When Zn2STe (space group R3m) (+1.8% shear strain between [0001] and [1-100]) is calculated with Stillinger-Weber (force field), the lowest Γ-point phonon frequency excluding acoustic modes (imaginary reported as negative) is 48.17 cm⁻¹. We ran DFT-r2SCAN on Hf3SeS5 (space group R3) and found that its harmonic mean of the directional hole effective masses is 0.755 mₑ. When SrYScTe4 (space group P2/m) (+1.6% biaxial strain in the (001) plane) is calculated with DFT-PBEsol, the computed lowest direct bandgap is 0.532 eV. When aluminium antimonate (AlSbO4) (space group P2/c) (on the lattice of AlVO4) is calculated with DFT-r2SCAN, the static relative permittivity is 9.9. In the lab, unstrained AlSbO4 (P42/mnm) shows a static permittivity of 6.3 (ceramic, at 4 GHz).